{"formula": "B5As3Sb2", "sg": "C2", "case": "(100) surface, 11.7 Å film", "xc": "TM", "conduction band minimum below the vacuum level [eV]": 4.97}
{"formula": "SbSeO", "sg": "C2", "case": "sheet, 4 layers", "xc": "DFT (PBEsol)", "conduction band minimum below the vacuum level [eV]": 3.77}
{"formula": "ordered PtS0.5Se1.5", "sg": "Cm", "case": "2D sheet, 1-layer slab", "xc": "DFT (r2SCAN)", "remark": "doubtful", "conduction band minimum below the vacuum level [eV]": 4.59}
{"formula": "MgCdZnS3", "sg": "P6_3mc", "case": "(10-10) slab, 6.9 Å thick", "xc": "EV93", "conduction band minimum below the vacuum level [eV]": 3.44}
{"formula": "ScSe2", "sg": "C2/m", "case": "(001) surface, 10.4 Å film", "xc": "DFT (PBEsol)", "conduction band minimum below the vacuum level [eV]": 4.31}
{"formula": "SrIn2SnO6", "case": "(11-20)-oriented slab, thickness ≈ 11 Å, indices referred to the ordered cell, S substituted for the outermost O", "xc": "DFT (r2SCAN)", "conduction band minimum below the vacuum level [eV]": 4.63}
{"formula": "BaIrSbO6", "sg": "P312", "case": "(11-20) slab, 5.3 Å thick", "xc": "r2SCAN+D3(BJ)", "conduction band minimum below the vacuum level [eV]": 4.44}
{"formula": "ordered Si0.5Ge0.5O2", "sg": "Cmmm", "case": "(010) slab, 6.1 Å thick", "xc": "PBEsol+D3(BJ)", "conduction band minimum below the vacuum level [eV]": 5.59}
{"formula": "Cs2Cd2SPo2", "sg": "C2/m", "case": "(010) slab, 4.7 Å thick", "xc": "DFT (r2SCAN)", "conduction band minimum below the vacuum level [eV]": 2.51}
{"formula": "Sc2Se2Te", "sg": "Immm", "case": "(100) slab, 3.9 Å thick", "xc": "hybrid DFT (HSE06)", "conduction band minimum below the vacuum level [eV]": 3.87}
{"formula": "GeSSe", "sg": "Pmm2", "case": "sheet, 1 layer", "xc": "r2SCAN+rVV10", "remark": "doubtful", "conduction band minimum below the vacuum level [eV]": 3.94}
{"formula": "ordered PbSe0.5Te0.5", "sg": "I4_1/amd", "case": "(100) slab, 12.6 Å thick", "xc": "BLYP", "conduction band minimum below the vacuum level [eV]": 3.25}
{"formula": "ZrGeO4", "sg": "I4_1/amd", "case": "(110) slab, 9.5 Å thick", "xc": "AM05", "conduction band minimum below the vacuum level [eV]": 3.80}
{"formula": "ordered Hg0.6Zn0.4Te", "sg": "Imm2", "case": "(100) slab, 4.5 Å thick", "xc": "optB88-vdW", "conduction band minimum below the vacuum level [eV]": 3.36}
{"formula": "BaH4O2Br2", "sg": "C2/c", "case": "(001) slab, 15.2 Å thick", "xc": "HSE12s", "conduction band minimum below the vacuum level [eV]": 1.64}
{"formula": "MgCd2HgTe4", "case": "(11-20)-oriented slab, ~9 Å thick", "xc": "BEEF-vdW", "conduction band minimum below the vacuum level [eV]": 4.11}